Simulation summary

Formula	Space group	System	Functional	Remark	Mean outward shift of the defect site's first shell of neighbours [Å]	Largest shift of a host atom [Å]
Ga3 S1 Se2	Cm	V_Ga^0 (site 6 of 6), supercell size: 36 atoms	PBE+D3(BJ)	-	-0.303	1.195
B2 MnHg	-	Hg_Mn^0, supercell size: 32 atoms	PBE	-	0.082	0.082
ordered In0.6Al0.4As	Cm	V_As^0 (site 1 of 5), supercell size: 30 atoms	PBE	-	-0.271	0.518
anti-CdI2-type Ta2C	-	V_Ta^0, 27-atom simulation cell, -1.5% equibiaxial strain parallel to (0001)	PBEsol	-	0.059	0.060
HfSnO4	Cmmm	neutral Hf vacancy, 24-atom cell	PBE	-	0.160	0.185
ordered Cd0.5Zn0.5O	P3m1	V_Cd^0, supercell size: 36 atoms	r²SCAN	-	0.014	0.135
Mo1 Nb1 Se4	Cm	V_Nb^0, supercell size: 36 atoms	PBE+D3(BJ)	-	-0.121	0.163
HfZrCN	P3m1	neutral N vacancy, 36-atom cell	PBEsol	-	0.070	0.117
cubic BaTiO3	Pm-3m	V_O^0, supercell size: 35 atoms	PBEsol	-	0.235	0.235
ordered Cd0.25Zn0.75S0.5Se0.5	Cmm2	Zn_Cd^0, supercell size: 32 atoms	PBEsol	-	-0.146	0.153
In3P2As	P3m1	neutral In vacancy (next to 4 P), 24-atom cell	PBEsol	-	-0.225	0.306
Ga2SeS	P-6m2	neutral Ga vacancy (next to 1 Ga and 3 S), 32-atom cell	PBE+D3(BJ)	-	0.066	0.864
As7 Ga3 In4	Cm	V_In^0 (site 2 of 4), supercell size: 42 atoms	PBEsol	-	-0.440	0.489
ordered Sn0.5Si0.5S2	P-4m2	V_Si^0, supercell size: 24 atoms	PBE+D3(BJ)	-	-0.340	0.477
Pb3CdSSe3	R3m	neutral Pb-on-Cd antisite, 32-atom cell	r²SCAN	-	0.125	0.128
InAlB4N6	Cm	neutral B vacancy (site 4 of 4), 36-atom cell	PBEsol	-	0.262	0.318
Mg2SnSiO6	R3	neutral Si-on-Mg antisite (site 2 of 2), 40-atom cell	PBEsol	-	0.074	0.411
Al1 As2 B2 P1	P3m1	V_Al^0 (site 2 of 2), supercell size: 48 atoms	PBEsol	-	-0.347	0.410
Cd1 O6 Sr5	Pmmm	V_Sr^0 (site 3 of 3), supercell size: 24 atoms	PBEsol	-	0.199	0.215
C1 Si1	Imm2	C_Si^0, 32-atom simulation cell, +2.25% equibiaxial strain parallel to (110)	PBE	-	-0.214	0.217
Hf1 S6 Zr2	P-3m1	V_S^0 (next to 1 Hf, 3 S and 3 Zr), supercell size: 36 atoms	PBEsol	-	-0.176	0.664
CsGaS2-mC16	C2/c	neutral S vacancy, 32-atom cell	PBE	-	-0.177	0.310
Ag1 Li2 Sn1	Fm-3m	Ag_Sn^0, supercell size: 32 atoms	r²SCAN	-	-0.043	0.043
LiH	Fm-3m	neutral Li vacancy, 54-atom cell	PBEsol	-	0.124	0.124
CuTaO3	Cmcm	neutral O vacancy (2-fold site), 30-atom cell	PBE	-	0.125	0.366
A15 Nb3Pb	Pm-3n	neutral Nb-on-Pb antisite, 32-atom cell	PBE	-	-0.054	0.055
ordered Ga0.8Al0.2P0.8As0.2	Cm	As_P^0 (site 1 of 4), supercell size: 30 atoms	r²SCAN	-	0.062	0.065
Al4C3	C2/m	neutral C vacancy (5-fold site), under +1.2% of biaxial strain in the (11-20) plane, 28-atom cell	PBE	-	-0.005	0.223
ordered Ge0.25Si0.75	R3m	V_Si^0 (next to 1 Ge and 3 Si), supercell size: 28 atoms	PBEsol	-	-0.252	0.425
ordered Si0.875Ge0.125	Cm	V_Ge^0, supercell size: 32 atoms	r²SCAN	doubtful: the cell, or its vacuum, may be too small for this result	0.167	0.806
YPt2Si2	P4/nmm	neutral Si vacancy (4-fold site), 30-atom cell	PBEsol	-	-0.096	0.098
ordered Nb0.5Ta0.5Mo	I4/mmm	V_Nb^0, 32-atom simulation cell, -3% equibiaxial strain parallel to (001)	PBEsol	-	-0.053	0.058